DFT results

formula; symmetry; system; functional; remark; result
InGaZnO4 (amorphous); -; "Ga atom (bonded to 4 O; 3.44 Å from the defect) at an O vacancy holding two H (charge +2; as one H on metal and a hydroxyl; the missing O was bonded to 1 In, 1 Ga and 1 Zn; nearest metals Ga at 1.8 Å, In at 2.4 Å, Zn at 2.5 Å, Zn at 3.0 Å and Ga at 3.6 Å)"; LAK on r2SCAN geometries; "such values missed their lab check; a learned potential made the glass"; gallium-71 quadrupolar coupling C_Q -13.7 MHz
molybdenum; Im-3m; pulled along [111] under a steady isostatic pressure of 4 GPa, otherwise free to deform, stress and strain zeroed after pressurization; r2SCAN; -; frequency of the softest non-translational phonon mode in a small supercell under 22.5% tensile strain (negative values denote imaginary modes) 0.83 THz
(100) facet of δ-Ni2Si (b < a < c setting), Ni-terminated, with adsorbed CN; -; 1.05 nm² of surface per periodic cell; optB88-vdW//rev-vdW-DF2; "not checked against measurements; the surface itself rearranges; at best metastable in rev-vdW-DF2; may be far too high, as forms that rebuild the surface were set aside"; Ē_f per adsorbate (θ = 11.5 nm⁻², zero of energy: CH4(g), NH3(g), H2(g)) 3.06 eV
diamond cubic Si; Fd-3m; Au on Si's site next to interstitial F, charge +1, spin 1/2, about Cs symmetry, nucleus: Si with 4 Si at 2.34 to 2.35 Å, 3.72 Å from the atom with the most spin; HSE06; the isotropic part lacks core polarization; "²⁹Si HFC Axx (principal value of smallest magnitude) -32.0 MHz; ²⁹Si hyperfine parameter A2 (principal values ordered by magnitude) -33.0 MHz; largest-magnitude principal component of A(²⁹Si) -53.9 MHz"